Calculated properties

unimolecular rate theory on ωB97M(2)//PBE0-D3(BJ) predicts that gaseous Rh(EtCp)(chd) (10 Pa in 100 Pa of N2, chd: 1,3-cyclohexadiene) (remark: the same calculation in ωB97M-V missed its lab check on main-group rates; faster routes may be missing; the fastest channel needs a change of spin, so may be far slower) has a log₁₀ k_uni,tot (s⁻¹), upper bound for one-step decomposition at T = 100 °C of -31.4, a log₁₀ k_uni,tot (s⁻¹), upper bound for one-step decomposition at T = 200 °C of -20.3, a log₁₀ k_uni,tot (s⁻¹), upper bound for one-step decomposition at T = 300 °C of -13.0, a log₁₀ k_uni,tot (s⁻¹), upper bound for one-step decomposition at T = 400 °C of -7.9 and a lower bound on the temperature at which the total one-step unimolecular decomposition rate reaches 0.01 s⁻¹ of 575 °C. unimolecular rate theory on PBE0-D3(BJ) predicts that gaseous SiH3CH2CHCH2 (10 Pa in 100 Pa of N2) (remark: the same calculation in ωB97M-V missed its lab check on main-group rates; faster routes may be missing) has a log₁₀ k_uni,tot (s⁻¹), upper bound for one-step decomposition at T = 100 °C of -21.8, a log₁₀ k_uni,tot (s⁻¹), upper bound for one-step decomposition at T = 200 °C of -13.4, a log₁₀ k_uni,tot (s⁻¹), upper bound for one-step decomposition at T = 300 °C of -7.9, a log₁₀ k_uni,tot (s⁻¹), upper bound for one-step decomposition at T = 400 °C of -4.1 and a lower bound on the temperature at which the total one-step unimolecular decomposition rate reaches 0.01 s⁻¹ of 470 °C. unimolecular rate theory on ωB97M-V//PBE0-D3(BJ) predicts that gaseous CH3CH2CHCH2 (10 Pa in a N2 background of 100 Pa) (remark: this method missed its lab check on main-group rates; faster routes may be missing) has a log₁₀ k_uni,tot (s⁻¹), upper bound for one-step decomposition at T = 100 °C of -25.6, a log₁₀ k_uni,tot (s⁻¹), upper bound for one-step decomposition at T = 200 °C of -16.2, a log₁₀ k_uni,tot (s⁻¹), upper bound for one-step decomposition at T = 300 °C of -10.2, a log₁₀ k_uni,tot (s⁻¹), upper bound for one-step decomposition at T = 400 °C of -5.9 and a lower bound on the temperature at which the total one-step unimolecular decomposition rate reaches 0.01 s⁻¹ of 535 °C. unimolecular rate theory on CCSD(T)//PBE0-D3(BJ) predicts that gaseous AlBrCl2 (10 Pa in 100 Pa of N2) (remark: the same calculation in ωB97M-V missed its lab check on main-group rates) has a log₁₀ k_uni,tot (s⁻¹), upper bound for one-step decomposition at T = 100 °C of -43.5, a log₁₀ k_uni,tot (s⁻¹), upper bound for one-step decomposition at T = 200 °C of -31.6, a log₁₀ k_uni,tot (s⁻¹), upper bound for one-step decomposition at T = 300 °C of -24.0 and a log₁₀ k_uni,tot (s⁻¹), upper bound for one-step decomposition at T = 400 °C of -18.6. unimolecular rate theory on ωB97M(2)//PBE0-D3(BJ) predicts that gaseous ZrCl3 (10 Pa in a N2 background of 100 Pa) (remark: the same calculation in ωB97M-V missed its lab check on main-group rates; a ground state's spin is unsure) has a log₁₀ k_uni,tot (s⁻¹), upper bound for one-step decomposition at T = 100 °C of -56.5, a log₁₀ k_uni,tot (s⁻¹), upper bound for one-step decomposition at T = 200 °C of -41.7, a log₁₀ k_uni,tot (s⁻¹), upper bound for one-step decomposition at T = 300 °C of -32.2 and a log₁₀ k_uni,tot (s⁻¹), upper bound for one-step decomposition at T = 400 °C of -25.6. unimolecular rate theory on ωB97M-V//PBE0-D3(BJ) predicts that gaseous Ru(acac)3 (10 Pa in 100 Pa of N2, acac: acetylacetonate) (remark: this method missed its lab check on main-group rates) has a log₁₀ k_uni,tot (s⁻¹), upper bound for one-step decomposition at T = 100 °C of -19.2, a log₁₀ k_uni,tot (s⁻¹), upper bound for one-step decomposition at T = 200 °C of -11.2, a log₁₀ k_uni,tot (s⁻¹), upper bound for one-step decomposition at T = 300 °C of -6.0, a log₁₀ k_uni,tot (s⁻¹), upper bound for one-step decomposition at T = 400 °C of -2.2 and a lower bound on the temperature at which the total one-step unimolecular decomposition rate reaches 0.01 s⁻¹ of 405 °C. unimolecular rate theory on ωB97M(2)//PBE0-D3(BJ) gives gaseous RuOF (10 Pa in 100 Pa of N2) (remark: the same calculation in ωB97M-V missed its lab check on main-group rates; the fastest channel needs a change of spin, so may be far slower; a ground state's spin is unsure; spin-orbit coupling is treated only roughly) a log₁₀ k_uni,tot (s⁻¹), upper bound for one-step decomposition at T = 100 °C of -58.2, a log₁₀ k_uni,tot (s⁻¹), upper bound for one-step decomposition at T = 200 °C of -43.9, a log₁₀ k_uni,tot (s⁻¹), upper bound for one-step decomposition at T = 300 °C of -34.6 and a log₁₀ k_uni,tot (s⁻¹), upper bound for one-step decomposition at T = 400 °C of -28.1. unimolecular rate theory on ωB97M-V//PBE0-D3(BJ) gives gaseous Al(CH3CH(CH2)CH3)2(CH2CHCH2) (10 Pa in 100 Pa of N2) (remark: this method missed its lab check on main-group rates) a log₁₀ k_uni,tot (s⁻¹), upper bound for one-step decomposition at T = 100 °C of -3.0, a log₁₀ k_uni,tot (s⁻¹), upper bound for one-step decomposition at T = 200 °C of 0.5, a log₁₀ k_uni,tot (s⁻¹), upper bound for one-step decomposition at T = 300 °C of 2.7, a log₁₀ k_uni,tot (s⁻¹), upper bound for one-step decomposition at T = 400 °C of 4.3 and a lower bound on the temperature at which the total one-step unimolecular decomposition rate reaches 0.01 s⁻¹ of 125 °C. unimolecular rate theory on CCSD(T)//PBE0-D3(BJ) predicts that gaseous NbF4 (10 Pa in a N2 background of 100 Pa) (remark: the same calculation in ωB97M-V missed its lab check on main-group rates; a ground state's spin is unsure) has a log₁₀ k_uni,tot (s⁻¹), upper bound for one-step decomposition at T = 100 °C of -59.3, a log₁₀ k_uni,tot (s⁻¹), upper bound for one-step decomposition at T = 200 °C of -43.3, a log₁₀ k_uni,tot (s⁻¹), upper bound for one-step decomposition at T = 300 °C of -32.9 and a log₁₀ k_uni,tot (s⁻¹), upper bound for one-step decomposition at T = 400 °C of -25.7. unimolecular rate theory on r²SCAN-D4//PBE0-D3(BJ) predicts that gaseous Pt(acac)2 (10 Pa in 100 Pa of N2, acac: acetylacetonate) (remark: the same calculation in ωB97M-V missed its lab check on main-group rates) has a log₁₀ k_uni,tot (s⁻¹), upper bound for one-step decomposition at T = 100 °C of -20.5, a log₁₀ k_uni,tot (s⁻¹), upper bound for one-step decomposition at T = 200 °C of -11.6, a log₁₀ k_uni,tot (s⁻¹), upper bound for one-step decomposition at T = 300 °C of -5.7, a log₁₀ k_uni,tot (s⁻¹), upper bound for one-step decomposition at T = 400 °C of -1.6 and a lower bound on the temperature at which the total one-step unimolecular decomposition rate reaches 0.01 s⁻¹ of 390 °C. unimolecular rate theory on PBE0-D3(BJ) predicts that gaseous Si(CH3)3(N(C(CH3)(NCH(CH3)2))(CH(CH3)2)) (10 Pa in a N2 background of 100 Pa) (remark: the same calculation in ωB97M-V missed its lab check on main-group rates; faster routes may be missing) has a log₁₀ k_uni,tot (s⁻¹), upper bound for one-step decomposition at T = 100 °C of -18.9, a log₁₀ k_uni,tot (s⁻¹), upper bound for one-step decomposition at T = 200 °C of -11.8, a log₁₀ k_uni,tot (s⁻¹), upper bound for one-step decomposition at T = 300 °C of -6.2, a log₁₀ k_uni,tot (s⁻¹), upper bound for one-step decomposition at T = 400 °C of -2.2 and a lower bound on the temperature at which the total one-step unimolecular decomposition rate reaches 0.01 s⁻¹ of 405 °C. unimolecular rate theory on PBE0-D3(BJ) predicts that gaseous MoOI4 (10 Pa in a N2 background of 100 Pa) (remark: the same calculation in ωB97M-V missed its lab check on main-group rates) has a log₁₀ k_uni,tot (s⁻¹), upper bound for one-step decomposition at T = 100 °C of 2.2, a log₁₀ k_uni,tot (s⁻¹), upper bound for one-step decomposition at T = 200 °C of 4.0, a log₁₀ k_uni,tot (s⁻¹), upper bound for one-step decomposition at T = 300 °C of 5.0 and a log₁₀ k_uni,tot (s⁻¹), upper bound for one-step decomposition at T = 400 °C of 5.6. unimolecular rate theory on ωB97M(2)//PBE0-D3(BJ) predicts that gaseous NO (10 Pa in a N2 background of 100 Pa) (remark: the same calculation in ωB97M-V missed its lab check on main-group rates) has a log₁₀ k_uni,tot (s⁻¹), upper bound for one-step decomposition at T = 100 °C of -80.0, a log₁₀ k_uni,tot (s⁻¹), upper bound for one-step decomposition at T = 200 °C of -61.6, a log₁₀ k_uni,tot (s⁻¹), upper bound for one-step decomposition at T = 300 °C of -49.7 and a log₁₀ k_uni,tot (s⁻¹), upper bound for one-step decomposition at T = 400 °C of -41.3. unimolecular rate theory on r²SCAN-D4//PBE0-D3(BJ) gives gaseous Rh(EtCp)(CO)2 (10 Pa in a N2 background of 100 Pa) (remark: the same calculation in ωB97M-V missed its lab check on main-group rates; the program warned about an electronic state; a ground state's spin is unsure) a log₁₀ k_uni,tot (s⁻¹), upper bound for one-step decomposition at T = 100 °C of -16.6, a log₁₀ k_uni,tot (s⁻¹), upper bound for one-step decomposition at T = 200 °C of -9.3, a log₁₀ k_uni,tot (s⁻¹), upper bound for one-step decomposition at T = 300 °C of -4.5, a log₁₀ k_uni,tot (s⁻¹), upper bound for one-step decomposition at T = 400 °C of -1.1 and a lower bound on the temperature at which the total one-step unimolecular decomposition rate reaches 0.01 s⁻¹ of 370 °C. unimolecular rate theory on r²SCAN-D4//PBE0-D3(BJ) predicts that gaseous Ir(EtCp)(chd) (10 Pa in 100 Pa of N2, chd: 1,3-cyclohexadiene) (remark: the same calculation in ωB97M-V missed its lab check on main-group rates; faster routes may be missing) has a log₁₀ k_uni,tot (s⁻¹), upper bound for one-step decomposition at T = 100 °C of -22.4, a log₁₀ k_uni,tot (s⁻¹), upper bound for one-step decomposition at T = 200 °C of -13.6, a log₁₀ k_uni,tot (s⁻¹), upper bound for one-step decomposition at T = 300 °C of -7.8, a log₁₀ k_uni,tot (s⁻¹), upper bound for one-step decomposition at T = 400 °C of -3.8 and a lower bound on the temperature at which the total one-step unimolecular decomposition rate reaches 0.01 s⁻¹ of 455 °C. unimolecular rate theory on ωB97M(2)//PBE0-D3(BJ) predicts that gaseous PtCl2(CO)2 (10 Pa in a N2 background of 100 Pa) (remark: the same calculation in ωB97M-V missed its lab check on main-group rates) has a log₁₀ k_uni,tot (s⁻¹), upper bound for one-step decomposition at T = 100 °C of -7.2, a log₁₀ k_uni,tot (s⁻¹), upper bound for one-step decomposition at T = 200 °C of -2.8, a log₁₀ k_uni,tot (s⁻¹), upper bound for one-step decomposition at T = 300 °C of 0.0, a log₁₀ k_uni,tot (s⁻¹), upper bound for one-step decomposition at T = 400 °C of 1.8 and a lower bound on the temperature at which the total one-step unimolecular decomposition rate reaches 0.01 s⁻¹ of 225 °C. unimolecular rate theory on ωB97M-V//PBE0-D3(BJ) predicts that gaseous HfF4 (10 Pa in 100 Pa of N2) (remark: this method missed its lab check on main-group rates; faster routes may be missing) has a log₁₀ k_uni,tot (s⁻¹), upper bound for one-step decomposition at T = 100 °C of -76.8, a log₁₀ k_uni,tot (s⁻¹), upper bound for one-step decomposition at T = 200 °C of -55.9, a log₁₀ k_uni,tot (s⁻¹), upper bound for one-step decomposition at T = 300 °C of -43.1 and a log₁₀ k_uni,tot (s⁻¹), upper bound for one-step decomposition at T = 400 °C of -34.3. unimolecular rate theory on ωB97M-V//PBE0-D3(BJ) gives gaseous WOCl2 (10 Pa in a N2 background of 100 Pa) (remark: this method missed its lab check on main-group rates; a ground state's spin is unsure) a log₁₀ k_uni,tot (s⁻¹), upper bound for one-step decomposition at T = 100 °C of -48.7, a log₁₀ k_uni,tot (s⁻¹), upper bound for one-step decomposition at T = 200 °C of -35.7, a log₁₀ k_uni,tot (s⁻¹), upper bound for one-step decomposition at T = 300 °C of -27.3 and a log₁₀ k_uni,tot (s⁻¹), upper bound for one-step decomposition at T = 400 °C of -21.5. unimolecular rate theory on ωB97M-V//PBE0-D3(BJ) predicts that gaseous F2 (10 Pa in a N2 background of 100 Pa) (remark: this method missed its lab check on main-group rates) has a log₁₀ k_uni,tot (s⁻¹), upper bound for one-step decomposition at T = 100 °C of -13.4, a log₁₀ k_uni,tot (s⁻¹), upper bound for one-step decomposition at T = 200 °C of -9.1, a log₁₀ k_uni,tot (s⁻¹), upper bound for one-step decomposition at T = 300 °C of -6.4, a log₁₀ k_uni,tot (s⁻¹), upper bound for one-step decomposition at T = 400 °C of -4.4 and a lower bound on the temperature at which the total one-step unimolecular decomposition rate reaches 0.01 s⁻¹ of 590 °C. unimolecular rate theory on ωB97M-V//PBE0-D3(BJ) predicts that gaseous CH3 (10 Pa in a N2 background of 100 Pa) (remark: this method missed its lab check on main-group rates) has a log₁₀ k_uni,tot (s⁻¹), upper bound for one-step decomposition at T = 100 °C of -52.8, a log₁₀ k_uni,tot (s⁻¹), upper bound for one-step decomposition at T = 200 °C of -39.3, a log₁₀ k_uni,tot (s⁻¹), upper bound for one-step decomposition at T = 300 °C of -30.5 and a log₁₀ k_uni,tot (s⁻¹), upper bound for one-step decomposition at T = 400 °C of -24.3. unimolecular rate theory on r²SCAN-D4//PBE0-D3(BJ) gives gaseous CH3CH(CH3)CHC(CH3)CH3 (10 Pa in a N2 background of 100 Pa) (remark: the same calculation in ωB97M-V missed its lab check on main-group rates; faster routes may be missing) a log₁₀ k_uni,tot (s⁻¹), upper bound for one-step decomposition at T = 100 °C of -16.6, a log₁₀ k_uni,tot (s⁻¹), upper bound for one-step decomposition at T = 200 °C of -9.0, a log₁₀ k_uni,tot (s⁻¹), upper bound for one-step decomposition at T = 300 °C of -4.0, a log₁₀ k_uni,tot (s⁻¹), upper bound for one-step decomposition at T = 400 °C of -0.5 and a lower bound on the temperature at which the total one-step unimolecular decomposition rate reaches 0.01 s⁻¹ of 355 °C. unimolecular rate theory on CCSD(T)//PBE0-D3(BJ) predicts that gaseous NbBr4 (10 Pa in 100 Pa of N2) (remark: the same calculation in ωB97M-V missed its lab check on main-group rates) has a log₁₀ k_uni,tot (s⁻¹), upper bound for one-step decomposition at T = 100 °C of -29.9, a log₁₀ k_uni,tot (s⁻¹), upper bound for one-step decomposition at T = 200 °C of -20.3, a log₁₀ k_uni,tot (s⁻¹), upper bound for one-step decomposition at T = 300 °C of -14.2, a log₁₀ k_uni,tot (s⁻¹), upper bound for one-step decomposition at T = 400 °C of -10.1 and a lower bound on the temperature at which the total one-step unimolecular decomposition rate reaches 0.01 s⁻¹ of 790 °C. unimolecular rate theory on ωB97M(2)//PBE0-D3(BJ) gives gaseous C2H2 (10 Pa in a N2 background of 100 Pa) (remark: the same calculation in ωB97M-V missed its lab check on main-group rates; faster routes may be missing) a log₁₀ k_uni,tot (s⁻¹), upper bound for one-step decomposition at T = 100 °C of -65.3, a log₁₀ k_uni,tot (s⁻¹), upper bound for one-step decomposition at T = 200 °C of -48.8, a log₁₀ k_uni,tot (s⁻¹), upper bound for one-step decomposition at T = 300 °C of -38.1 and a log₁₀ k_uni,tot (s⁻¹), upper bound for one-step decomposition at T = 400 °C of -30.6. unimolecular rate theory on ωB97M-V//PBE0-D3(BJ) gives gaseous AlCl (10 Pa in a N2 background of 100 Pa) (remark: this method missed its lab check on main-group rates) a log₁₀ k_uni,tot (s⁻¹), upper bound for one-step decomposition at T = 100 °C of -64.8, a log₁₀ k_uni,tot (s⁻¹), upper bound for one-step decomposition at T = 200 °C of -49.7, a log₁₀ k_uni,tot (s⁻¹), upper bound for one-step decomposition at T = 300 °C of -39.8 and a log₁₀ k_uni,tot (s⁻¹), upper bound for one-step decomposition at T = 400 °C of -32.9. unimolecular rate theory on CCSD(T)//PBE0-D3(BJ) gives gaseous HfCl4 (10 Pa in 100 Pa of N2) (remark: the same calculation in ωB97M-V missed its lab check on main-group rates) a log₁₀ k_uni,tot (s⁻¹), upper bound for one-step decomposition at T = 100 °C of -52.8, a log₁₀ k_uni,tot (s⁻¹), upper bound for one-step decomposition at T = 200 °C of -38.0, a log₁₀ k_uni,tot (s⁻¹), upper bound for one-step decomposition at T = 300 °C of -28.5 and a log₁₀ k_uni,tot (s⁻¹), upper bound for one-step decomposition at T = 400 °C of -22.0. unimolecular rate theory on ωB97M(2)//PBE0-D3(BJ) gives gaseous cyclo[CH2CH2CH2CH2CH2CH2CH2CH2] (10 Pa in 100 Pa of N2) (remark: the same calculation in ωB97M-V missed its lab check on main-group rates; faster routes may be missing) a log₁₀ k_uni,tot (s⁻¹), upper bound for one-step decomposition at T = 100 °C of -37.9, a log₁₀ k_uni,tot (s⁻¹), upper bound for one-step decomposition at T = 200 °C of -26.1, a log₁₀ k_uni,tot (s⁻¹), upper bound for one-step decomposition at T = 300 °C of -18.5, a log₁₀ k_uni,tot (s⁻¹), upper bound for one-step decomposition at T = 400 °C of -13.1 and a lower bound on the temperature at which the total one-step unimolecular decomposition rate reaches 0.01 s⁻¹ of 775 °C. unimolecular rate theory on r²SCAN-D4//PBE0-D3(BJ) predicts that gaseous Al(N(CH3)2)2(EtCp) (10 Pa in 100 Pa of N2) (remark: the same calculation in ωB97M-V missed its lab check on main-group rates) has a log₁₀ k_uni,tot (s⁻¹), upper bound for one-step decomposition at T = 100 °C of -7.5, a log₁₀ k_uni,tot (s⁻¹), upper bound for one-step decomposition at T = 200 °C of -3.2, a log₁₀ k_uni,tot (s⁻¹), upper bound for one-step decomposition at T = 300 °C of -0.3, a log₁₀ k_uni,tot (s⁻¹), upper bound for one-step decomposition at T = 400 °C of 2.0 and a lower bound on the temperature at which the total one-step unimolecular decomposition rate reaches 0.01 s⁻¹ of 235 °C. unimolecular rate theory on ωB97M(2)//PBE0-D3(BJ) gives gaseous CH3CHCHCCH (10 Pa in a N2 background of 100 Pa) (remark: the same calculation in ωB97M-V missed its lab check on main-group rates; faster routes may be missing) a log₁₀ k_uni,tot (s⁻¹), upper bound for one-step decomposition at T = 100 °C of -32.7, a log₁₀ k_uni,tot (s⁻¹), upper bound for one-step decomposition at T = 200 °C of -22.3, a log₁₀ k_uni,tot (s⁻¹), upper bound for one-step decomposition at T = 300 °C of -15.5, a log₁₀ k_uni,tot (s⁻¹), upper bound for one-step decomposition at T = 400 °C of -10.6 and a lower bound on the temperature at which the total one-step unimolecular decomposition rate reaches 0.01 s⁻¹ of 705 °C. unimolecular rate theory on PBE0-D3(BJ) gives gaseous TiI4 (10 Pa in a N2 background of 100 Pa) (remark: the same calculation in ωB97M-V missed its lab check on main-group rates) a log₁₀ k_uni,tot (s⁻¹), upper bound for one-step decomposition at T = 100 °C of -15.6, a log₁₀ k_uni,tot (s⁻¹), upper bound for one-step decomposition at T = 200 °C of -9.5, a log₁₀ k_uni,tot (s⁻¹), upper bound for one-step decomposition at T = 300 °C of -5.7, a log₁₀ k_uni,tot (s⁻¹), upper bound for one-step decomposition at T = 400 °C of -3.1 and a lower bound on the temperature at which the total one-step unimolecular decomposition rate reaches 0.01 s⁻¹ of 455 °C. unimolecular rate theory on ωB97M(2)//PBE0-D3(BJ) predicts that gaseous AlClF2 (10 Pa in a N2 background of 100 Pa) (remark: the same calculation in ωB97M-V missed its lab check on main-group rates) has a log₁₀ k_uni,tot (s⁻¹), upper bound for one-step decomposition at T = 100 °C of -52.5, a log₁₀ k_uni,tot (s⁻¹), upper bound for one-step decomposition at T = 200 °C of -38.7, a log₁₀ k_uni,tot (s⁻¹), upper bound for one-step decomposition at T = 300 °C of -29.8 and a log₁₀ k_uni,tot (s⁻¹), upper bound for one-step decomposition at T = 400 °C of -23.6. unimolecular rate theory on PBE0-D3(BJ) gives gaseous CH3N(CH3)CH2CHCH2 (10 Pa in 100 Pa of N2) (remark: the same calculation in ωB97M-V missed its lab check on main-group rates; faster routes may be missing) a log₁₀ k_uni,tot (s⁻¹), upper bound for one-step decomposition at T = 100 °C of -15.3, a log₁₀ k_uni,tot (s⁻¹), upper bound for one-step decomposition at T = 200 °C of -8.0, a log₁₀ k_uni,tot (s⁻¹), upper bound for one-step decomposition at T = 300 °C of -3.2, a log₁₀ k_uni,tot (s⁻¹), upper bound for one-step decomposition at T = 400 °C of 0.2 and a lower bound on the temperature at which the total one-step unimolecular decomposition rate reaches 0.01 s⁻¹ of 330 °C. unimolecular rate theory on PBE0-D3(BJ) predicts that gaseous CH3NHCCH (10 Pa in a N2 background of 100 Pa) (remark: the same calculation in ωB97M-V missed its lab check on main-group rates; faster routes may be missing) has a log₁₀ k_uni,tot (s⁻¹), upper bound for one-step decomposition at T = 100 °C of -19.6, a log₁₀ k_uni,tot (s⁻¹), upper bound for one-step decomposition at T = 200 °C of -11.9, a log₁₀ k_uni,tot (s⁻¹), upper bound for one-step decomposition at T = 300 °C of -7.1, a log₁₀ k_uni,tot (s⁻¹), upper bound for one-step decomposition at T = 400 °C of -3.9 and a lower bound on the temperature at which the total one-step unimolecular decomposition rate reaches 0.01 s⁻¹ of 480 °C.